Computed values

1. the gas-phase protolysis MoO2(acac)2 + N2H4 → MoO2(NH2NH)(acac) + Hacac, Hacac: acetylacetone (enol), acac: acetylacetonate: PBE0-D3(BJ)//ωB97X-D3(BJ) (remark: the same calculation in ωB97M-V missed its lab check on activation energies; the saddle lies below the separated products) activation enthalpy at 298 K (from separated reactants, singlet path) 5.3 kJ/mol
2. gas-phase protolysis MoHCp(CO)3 + HCOOH → MoH(HCOO)(CO)3 + CpH: PW6B95-D3(BJ)//ωB97X-D3(BJ) (remark: the same calculation in ωB97M-V missed its lab check on activation energies) activation enthalpy at 298 K (from separated reactants, singlet path) 171.7 kJ/mol